Computed values

[PET-OMat-S (machine-learned potential)] Au5Al3 (Cmmm) (remark: doubtful: it relaxed to a cell whose proportions differ from the given one's by over 8%): lowest zone-center optical phonon frequency (negative if imaginary) = -33.64 cm⁻¹
[GGA-PBEsol] CaPdGa (P21/c): lowest zone-center optical phonon frequency (negative if imaginary) = 36.50 cm⁻¹
[EAM (force field)] Ti2Al3Co3 (R-3m): lowest zone-center optical phonon frequency (negative if imaginary) = 81.60 cm⁻¹
[PET-OMat-S (machine-learned potential)] TiFe2Al (P4/mmm), -2.25% biaxial (100) strain at constant perpendicular cell length: lowest zone-center optical phonon frequency (negative if imaginary) = 204.6 cm⁻¹
[GGA-PBEsol] AuBiAs (P213): lowest zone-center optical phonon frequency (negative if imaginary) = 35.99 cm⁻¹
[MACE-MPA-0 (machine-learned potential)] Ta3Ti3In2 (I4mm): lowest zone-center optical phonon frequency (negative if imaginary) = 74.25 cm⁻¹
[GGA-PBEsol] TaNb2VN4 (Pmm2), +3% biaxial (001) strain at constant perpendicular cell length: lowest zone-center optical phonon frequency (negative if imaginary) = 166.5 cm⁻¹
[PET-OMat-S (machine-learned potential)] Si2HfVN4 (R3m): lowest zone-center optical phonon frequency (negative if imaginary) = -133.7 cm⁻¹
[PET-OMat-S (machine-learned potential)] CoRu2Ag (P4/mmm): lowest zone-center optical phonon frequency (negative if imaginary) = 95.64 cm⁻¹
[rVV10] C6H3I3 (P212121), at 6 GPa: lowest zone-center optical phonon frequency (negative if imaginary) = 36.87 cm⁻¹
[HSE] PtIr2Si2 (P-3m1): lowest zone-center optical phonon frequency (negative if imaginary) = 137.6 cm⁻¹
[HSE] NiIr2Si2 (P-3m1): lowest zone-center optical phonon frequency (negative if imaginary) = 119.0 cm⁻¹
[MACE-MPA-0 (machine-learned potential)] Cu2CoAl4 (P4/mmm): lowest zone-center optical phonon frequency (negative if imaginary) = 93.12 cm⁻¹
[PET-OMat-S (machine-learned potential)] Mn5In (Cmmm): lowest zone-center optical phonon frequency (negative if imaginary) = 130.7 cm⁻¹
[PET-OMat-S (machine-learned potential)] FeZnSn2O6 (R3): lowest zone-center optical phonon frequency (negative if imaginary) = 107.0 cm⁻¹
[GGA-PBEsol] CdSnSeTe, two-dimensional crystal, in-plane strain: -1%, biaxial: lowest zone-center optical phonon frequency (negative if imaginary) = 13.52 cm⁻¹
[r2SCAN+rVV10] NbVS2Se2 (P-3m1): lowest zone-center optical phonon frequency (negative if imaginary) = 31.17 cm⁻¹
[SevenNet-0 (machine-learned potential)] Al5N2P2Sb (R3m): lowest zone-center optical phonon frequency (negative if imaginary) = 46.79 cm⁻¹
[GGA-PBEsol] CaFeSn (P4/nmm): lowest zone-center optical phonon frequency (negative if imaginary) = 20.14 cm⁻¹
[PET-MAD-S 1.6 (machine-learned potential)] CdBe3S3Se (Amm2): lowest zone-center optical phonon frequency (negative if imaginary) = 62.64 cm⁻¹
[GGA-PBEsol] In4BP5 (I-4m2): lowest zone-center optical phonon frequency (negative if imaginary) = 42.56 cm⁻¹
[Stillinger-Weber (force field)] Hg2Zn6S7Se (P3m1): lowest zone-center optical phonon frequency (negative if imaginary) = 23.62 cm⁻¹
[GGA-PBEsol] Ti2Co7 (Fmmm): lowest zone-center optical phonon frequency (negative if imaginary) = 94.62 cm⁻¹
[GGA-PBEsol] CsMg2Cd2As3 (P-4m2): lowest zone-center optical phonon frequency (negative if imaginary) = 40.02 cm⁻¹